Crystal  Symmetry  Theory  ⟨d⟩ from the Lu site to its 7 NNs [Å]
Lu1 O3 Y1  P21/m  DFT (r2SCAN)  2.331
C3 Lu2 N6  C2/m  DFT (r2SCAN)  2.377